DFT-r2SCAN run on Nb2VSi2 (P4/mbm), neutral Si vacancy, 30-atom cell, from the pure elements finished: energy of formation = 2.65 eV
DFT-PBEsol run on VSi2 (I4/mmm), Pb substituting for Si, 1 in 18 finished: substitution energy E_sub = 3.56 eV
GW (G₀W₀@r2SCAN) run on KNaMg2Bi2 (P4mm) finished: computed band-gap energy = 1.01 eV
PBEsol+DMFT run on LaRu2Si2N (I4/mmm) finished: maximum long-time d-shell magnetic moment in the paramagnetic phase = 0.055 μ_B, largest instantaneous d-shell magnetic moment = 1.420 μ_B
DFT-HSE06 run on wurtzite AlN (P63mc), Li substituting for Al, 1 in 36 (remark: doubtful: it includes the strain energy of another functional's geometry) finished: substitution energy E_sub = 6.75 eV
r2SCAN+rVV10 run on orthorhombic CuGeO3 (Pmma), Te substituting for Ge, 1 in 6 (remark: not the ground state; doubtful) finished: substitution energy E_sub = 3.84 eV
HISS run on ordered W1.5Mo1.5Al(10-10) surface (R32), thickness t = 4.0 Å (remark: doubtful: it includes the strain energy of another functional's geometry) finished: surface energy σ = 3.09 J/m²
PET-OMat-S (machine-learned potential) run on La2Pd3Zn6 (P-62m) finished: bulk modulus B0 = 71 GPa
optB88-vdW run on TiIrAu (C2/m) (remark: doubtful: it includes the strain energy of another functional's geometry) finished: enthalpy of formation = -0.58 eV per atom
DFT (LDA) run on In6Al2P5As3 (P1), neutral In vacancy (site 2 of 6), 32-atom cell, from the pure elements (remark: doubtful: it includes the strain energy of another functional's geometry) finished: energy of formation = 4.11 eV
DFT (LDA) run on ScNiAlN(101) surface (P4/nmm), thickness t = 9.4 Å finished: computed band-gap energy = 0.00 eV
HSEsol run on OsAl (Pm-3m) finished: computed band-gap energy = 0.00 eV; vs measured: band gap 0 eV (a metal, no gap)
rev-vdW-DF2 run on TiSe2 (P6_3/mmc), 2D sheet, 1-layer finished: enthalpy of formation = -1.07 eV per atom
DFT-PBEsol run on TaNb2Mn3 (P4/mmm) finished: volume per atom = 13.9 Å³ per atom
PBE0@PBE run on Cs2PtF6(110) surface (Fm-3m), thickness t = 6.3 Å finished: computed smallest direct gap = 5.711 eV
TM run on Zr2C (P-3m1) finished: N(E) within ~0.4 eV of EF = 0.805 states/eV per atom